Simulation summary

When Ba2HfZrF12 (C222) is calculated with SCAN+rVV10 (remark: doubtful: it includes the strain energy of another functional's geometry), the formation energy referenced to the Cmme phases of BaZrF6 and BaHfF6 is 0.082 meV atom⁻¹.